At the DFT (r2SCAN) level, Sb replacing Pd (SbPd) in PdBaCl4 [Pbcn] (1 in 4) shows a substitution energy of -0.01 eV. According to DFT (r2SCAN), Ag replacing Cu (AgCu) in CuPd2La2 [C2/m] (1 in 6) has a substitution energy of -0.23 eV. According to r2SCAN+D3(BJ)-ATM, As replacing Se (AsSe) (site 2 of 2) in a sheet of Mo2SSe2Te (1 in 12) has a substitution energy of 1.78 eV. According to hybrid DFT (HSE06), Al replacing Ge (AlGe) (site 1 of 6) in SnGe11 [P-4m2] (1 in 44) has a substitution energy of 0.35 eV. At the DFT (r2SCAN) level, Ag replacing Cu (AgCu) in CuPtTe4 [P2/m] (1 in 8) shows a substitution energy of 0.08 eV. At the hybrid DFT (HSE06) level, Pb replacing In (PbIn) in InAu5 [P4/mmm] (1 in 4) shows a substitution energy of 0.68 eV. According to mBEEF, Te replacing Sb (TeSb) in Y4As3Sb [Cmmm] (1 in 4) (remark: doubtful: it includes the strain energy of another functional's geometry) has a substitution energy of -1.06 eV. At the rev-vdW-DF2 level, Cu replacing Ge (CuGe) in GeSb4S7 [P-3m1] (1 in 4) (remark: doubtful) shows a substitution energy of 0.72 eV. At the DFT (PBEsol) level, P substituting for As in MgPd7Sb2As2 [C2/m] (1 in 8) shows a substitution energy of -0.36 eV. According to DFT (r2SCAN), Hf replacing Zr (HfZr) in Ni3IrZr2Si4 [P-4m2] (1 in 8) has a substitution energy of 0.41 eV. According to r2SCAN+D3(BJ)-ATM, Al substituting for Zn in ZnTiSiO5 [Cc] (1 in 4) has a substitution energy of -2.30 eV. According to r2SCAN+SOC, Sb substituting for P (site 3 of 3) in Ga3Al2P5 [C2] (1 in 15) has a substitution energy of 1.13 eV.